Task: estimate the vdW-DF3-opt2 result for Ti4C2PSe in P-6m2.
Answer: volume 12.8 Å³ per atom